First-principles data

rutile germanium oxide (P4_2/mnm), Mo atom occupying a Ge lattice site (MoGe), N↑ − N↓ equivalent to 2 μB at q = 0 and 3 μB at q = -1 / DD-r2SCAN (remark: such values missed their lab check) / vertical excitation energy from the defect level to the CBM, initial charge state -1 1.81 eV / vertical optical emission energy, defect to valence band, charge -1 before capture 3.19 eV
the reaction ScCp2* → Sc(cyclo[CCHCHCHCH])(Cp)* + H* on Sc/Si-terminated ScSi(010) (axes c < a < b) / optB88-vdW//rev-vdW-DF2 (remark: this method puts whole depositions too far uphill) / Δ_rE for separately adsorbed species -0.33 eV
otherwise clean Si(001)-2×1, reaction AlCl2* → AlCl* + Cl* (decomposition of an adsorbed fragment; the group's Cl moves to a surface Si atom that is three or more bonds from its site) at neighbouring atoms of two dimers in one row (Si-AlCl2 and Si-Cl), 2.36 nm² cell / r2SCAN+rVV10 (remark: its k-points omit Γ, so the gap may be too wide; the surface rearranged as it relaxed) / slab HOMO energy vs. vacuum before reaction -5.60 eV / E_LUMO − E_vac of the slab before reaction -5.03 eV
CH3O adsorbed on Rh(211) precovered with 2.8 CH2CHCH2 per nm², 1.07 nm² cell / r2SCAN+rVV10//rev-vdW-DF2 (remark: the same calculation in rev-vdW-DF2 missed its lab check on clean surfaces; the slab's lower magnetic state isn't used) / formation energy referenced to gas-phase CH4, H2O and H2 0.73 eV / change in adsorption energy relative to the clean surface (positive = weaker binding) 0.35 eV
HfZrO4 (Pc), W on Hf's site next to interstitial H, net spin 1 μB at charge -2 and 0 μB at charge -3, in a metastable form at charge -3 / HISS (remark: such barriers missed their lab check, and real ones can be far lower) / electron capture barrier E_b (classical, CCD, initial charge state q = -2) 0.05 eV / Marcus barrier for electron capture in charge state -2 0.05 eV
amorphous LaAlO3, one H2O molecule, at one cell's lowest site, centred 2.41 Å from the nearest atom of the undisturbed glass, closest contact H to O 1.53 Å / r2SCAN on r2SCAN+rVV10 geometries (remark: not checked against measurements; a learned potential made the glass; for the intact gas, which may also react with the glass) / binding energy of the dissolved species in the host (free gas as zero, negative if bound) -0.89 eV
rutile stannic oxide (P4_2/mnm), In atom occupying a Sn lattice site (InSn), defect charge of -1 / r2SCAN + T-matrix (remark: not checked against measurements; the defect's scattering is probably a little low; a charged defect's resonance can depend on the cell's size) / lowest resonance frequency in phonon scattering from the phase shifts, including broad resonances 6.9 THz
(101)-oriented α-cristobalite SiO2 with a single-silanol surface concentration of 4.9 × 10¹⁴ cm⁻², adsorbed product of the step O-H* + B(OEt)3 → O-B(OEt)2* + EtOH, adsorbate coverage of 0.61 per nm² / r2SCAN on r2SCAN+rVV10 geometries (remark: the product may have lower forms) / ΔE_vac (adsorbate-covered minus adsorbate-free surface) -0.28 eV
unsupported 8-cation-layer (011) slab cleaved from ferroelectric o-HfO2 (Pca21), c-axis polarization, per 37 Å² cell: 1 extra NH2⁻ on the positive side, 1 extra H⁺ on the negative side / HSE06 on r2SCAN+rVV10 geometries (remark: not checked against measurements; the bare film is only metastable; sensitive to the arrangement of H) / ΔIP vs. bare film (bulk VBM reference, mean of both surfaces) 0.36 eV
4H-carborundum, Ti atom occupying a Si lattice site neighboring a F atom occupying a C lattice site (TiSi–FC), 4H polytype, charge +1, on the C site with 4 Si at 1.88 to 1.90 Å and the Si site with 4 C at 1.88 to 1.89 Å, atom: Ti with 3 C at 1.98 to 2.20 Å and 1 F at 2.14 Å, part of the defect / r2SCAN ΔSCF (remark: such values missed their lab check, which had only other elements) / Ti 2p BE shift referenced to the titanium-on-silicon defect with charge 0 0.18 eV / initial-state contribution to the Ti 2p core-level shift relative to substitutional Ti on the Si site in charge state 0 0.62 eV / final-state screening term in ΔE_B(Ti 2p) relative to Ti_Si(q = 0) -0.44 eV
rearranged a-Si3N4 with F and NH, loaded with 6.9 adsorbed HF per nm², surface unit cell of 1.16 nm² / r2SCAN+rVV10 (remark: a rebuilt layer, which a real surface needn't reach; one patch of a glass that a learned potential made) / average Bader charge before modification on lifted surface N bonded to 3 added H -2.39 e / mean net Bader charge after modification, lifted surface N atoms bonded to 3 added H atoms -1.08 e
one Br atom on free-standing pristine monolayer 1H-MoS2, where it lands / rev-vdW-DF2 on r2SCAN+rVV10 geometries / total magnetic moment μ_tot (spin contribution) 1 μB
Al7ScN8 (Cm), Ir atom occupying a Sc lattice site (IrSc), chemically ordered alloy / DFT-HSE06 (remark: spin-orbit coupling matters here, and is left out; less sure for a partly filled d or f shell; the host's gap may be too narrow) / (2−/−) defect level above the top of the valence band 4.27 eV / (2−/−) defect level below the bottom of the conduction band 1.07 eV
bare NiSi(010), in the setting Pnma, whose b is the shortest axis, surface Ni atom (bonded to 5 Si, and to Sn of the adsorbate; level with the adsorbate-free surface's top heavy atom) beside intact adsorbed Sn(NMe2)4, coverage 0.44 per nm² / r2SCAN on r2SCAN+rVV10 geometries (remark: the thin slab distorts; the surface is metastable, as it has a lower form; at best metastable, as a reacted form is lower) / ground-state Bader charge of Ni -0.35 e / atoms-in-molecules (AIM) charge on Ni with the core vacancy present and its charge counted 0.00 e
Si0.5Ge0.5(100) 2×1 with a single F bonded to each dimer atom, etch step F2(g) → F (on a further Ge) + F (on the site's own Ge), with none of the surface's bonds parted, though Si-Ge is stretched to 2.9 Å (the first reaction of F2 near the Ge-Si dimer bond of (*Ge)2(*SiF)GeF), surface unit cell of 1.22 nm² / rev-vdW-DF2//r2SCAN+rVV10 (remark: not checked against measurements; a structure isn't fully relaxed; its electronic state is in doubt; one random arrangement of the alloy) / E(product) − E(separated reactants) -4.26 eV
hafnon (hafnium orthosilicate), N atom occupying an O lattice site neighboring an Al atom occupying a Si lattice site (NO–AlSi), q = +3, S = 1/2, approximately C1 symmetry / PBEsol on HSE06 geometries / combined contribution of all aluminum atoms to the net spin magnetisation 0.00 electrons / combined contribution of all hafnium atoms to the net spin magnetisation 0.04 electrons / combined contribution of all nitrogen atoms to the net spin magnetisation 0.67 electrons / combined contribution of all oxygen atoms to the net spin magnetisation 0.29 electrons / combined contribution of all silicon atoms to the net spin magnetisation 0.00 electrons